Simulation summary

PBEsol run on BeZn2O3 (Imm2, no. 44) (remark: without LO-TO splitting) finished: top zone-centre optical mode = 738 cm-1
PBEsol run on CaPdCuP2 (I-4m2, no. 119) finished: ΔHf = -0.79 eV atom⁻¹